- α-Al$_{2}$O$_{3}$ (R-3c, no. 167), Zr–La complex (Zr$_\text{Al}$–La$_\text{Al}$), charge +2, spin 1/2, about C1 symmetry, nucleus: Al with 6 O at 1.78 to 2.03 Å, 1.97 Å from the atom with the most spin: DD-PBE0 on HSE06 geometries aluminum-27 nuclear quadrupole coupling eQV_zz/h 5.49 MHz, net unpaired spin inside the atomic Voronoi polyhedron -0.008 electrons
- AlN, Zr–O complex (Zr$_\text{Al}$–O$_\text{N}$), charge -1, spin 1/2, about Cs symmetry, nucleus: Al with 4 N at 1.85 to 1.89 Å, 3.32 Å from the atom with the most spin, mean of 2 alike: DFT-HSE06 aluminum-27 nuclear quadrupole coupling eQV_zz/h -2.46 MHz, EFG asymmetry (V$_{xx}$ − V$_{yy}$)/V$_{zz}$ 0.64, net unpaired spin inside the atomic Voronoi polyhedron 0.006 electrons, spin-up minus spin-down s occupation in the atom's PAW sphere 0.003 electrons, atomic p spin population ρ$_{p}$ (PAW sphere) 0.003 electrons, d contribution to the site's PAW-sphere spin magnetisation 0.001 electrons